DFT results

Ba(ClO3)2 in Fdd2 by r2SCAN meta-GGA → formation energy -0.9 eV per atom; vs lab value: Ba(ClO3)2 (phase not stated): formation enthalpy -181.7 kcal/mol (298 K)
ordered BaZr0.25Ti0.75O3 in P4mm, no. 99 by r2SCAN meta-GGA → formation energy -3.5 eV per atom
Ba2Ca in P-3m1, no. 164 by r²SCAN+rVV10 → formation energy 0.0 eV per atom
KVO3 (potassium vanadium trioxide) in C2/c, no. 15 by r2SCAN meta-GGA → formation energy -2.4 eV per atom; vs lab value: KVO3 (orthorhombic, Pbcm): formation enthalpy -1170 kJ/mol
TiCoAs in Pnma by r2SCAN meta-GGA → formation energy -0.8 eV per atom
Hf3Ni4Sb4 in Amm2 by r²SCAN+rVV10 → formation energy -0.7 eV per atom
IrSn in P6/mmm, no. 191 by DFT (PBE) → formation energy -0.1 eV per atom
Ti3O4 in I41/a by r²SCAN+U → formation energy -2.9 eV per atom